First-principles data

| Crystal | Case | Method | Remark | ¹⁷O quadrupolar coupling constant C_Q [MHz] |
|---|---|---|---|---|
| InGaZnO4 (amorphous, low density, 5.24 g/cm³) | O atom (bonded to 2 In and 1 Ga; 2.94 Å from the defect) at an O vacancy (charge +2; the missing O was bonded to 2 Ga and 1 Zn; nearest metals Zn at 1.7 Å, Ga at 2.6 Å, Ga at 2.8 Å, Ga at 3.6 Å and Ga at 3.7 Å) | LAK on r²SCAN geometries | such values missed their lab check; a learned potential made the glass; includes a lasting rearrangement of the glass | 3.07 |